Simulation summary

Within DFT (r2SCAN), an O vacancy with added S near the interface of amorphous Al2O3 on β-Ga2O3(-201) (1.1 Å into the β-Ga2O3 from interface 1) (remark: one site in one model; not checked against measurements) is found to have a passivation reaction energy (negative if exothermic) exchanging atoms with orthorhombic S8 (Fermi level at mid-gap of β-Ga2O3) of 0.23 eV and a passivation reaction energy (negative if exothermic) from H2S, releasing H2 (Fermi level at mid-gap of β-Ga2O3) of 0.51 eV. a •Si≡O3 center with S added close to the SiO2/4H-SiC{0001} interface (4.6 Å into the amorphous SiO2 from interface 1, the Si face, (0001), of 4H-SiC against SiO2) was studied in DFT (r2SCAN) (remark: one site in one model; the site was built around H, so may be tight; a lower structure may be missing; not checked against measurements), where its passivation reaction energy (negative if exothermic) exchanging atoms with orthorhombic S8 (Fermi level at mid-gap of 4H-SiC) equals -0.68 eV and its passivation reaction energy (negative if exothermic) from H2S, releasing H2 (Fermi level at mid-gap of 4H-SiC) equals -0.40 eV.